Relaxed structures from a DFT study of the gas-phase protolysis Ta(CH3O)2I3 + CH3OH → Ta(CH3O)3I2 + HI

They can include metastable forms and fragments. Learned potentials proposed many of the starting structures.

A free molecule (2 C, 6 H, 3 I, 2 O and 1 Ta atoms, singlet), relaxed in ωB97X-D3(BJ):
14
pbc="F F F"
Ta -0.34 -0.356 -0.349
C -1.065 -1.137 2.659
H -0.078 -1.404 3.073
H -1.797 -1.916 2.92
H -1.389 -0.17 3.08
O -0.97 -1.029 1.267
C 1.37 1.457 -2.345
H 1.095 2.477 -2.029
H 1.296 1.379 -3.441
H 2.404 1.24 -2.029
O 0.499 0.536 -1.751
I 2.076 -1.165 0.407
I -1.799 -1.916 -1.869
I -1.302 2.003 0.405

A free molecule (3 C, 9 H, 2 I, 3 O and 1 Ta atoms, singlet), relaxed in ωB97X-D3(BJ):
18
pbc="F F F"
Ta -0.004 0.182 0.221
C -1.862 -1.27 -1.901
H -2.579 -1.771 -1.228
H -1.548 -1.973 -2.688
H -2.349 -0.396 -2.365
O -0.745 -0.849 -1.166
C -0.121 2.218 2.645
H 0.732 2.575 3.243
H -0.616 3.078 2.163
H -0.842 1.706 3.305
O 0.332 1.327 1.663
C 2.421 -1.212 -0.98
H 1.704 -1.668 -1.68
H 3.167 -0.629 -1.54
H 2.932 -2.001 -0.408
O 1.753 -0.349 -0.073
I -0.893 2.336 -1.116
I -1.48 -1.303 1.905

The reactants' complex (3 C, 10 H, 3 I, 3 O and 1 Ta atoms, singlet), relaxed in ωB97X-D3(BJ):
20
pbc="F F F"
Ta 0.007 0.24 0.453
C 0.506 1.911 3.077
H 0.414 2.993 2.899
H 1.407 1.706 3.674
H -0.39 1.538 3.597
O 0.624 1.259 1.832
C 2.241 -0.288 -1.695
H 3.083 0.374 -1.947
H 2.625 -1.257 -1.335
H 1.616 -0.45 -2.588
O 1.474 0.301 -0.676
I -2.279 -0.379 1.829
I 0.981 -2.206 1.284
I -1.308 2.184 -0.876
C -2.144 -1.183 -1.78
H -2.938 -1.213 -1.02
H -2.223 -0.259 -2.363
H -2.199 -2.058 -2.444
O -0.85 -1.168 -1.141
H -0.648 -2.047 -0.779
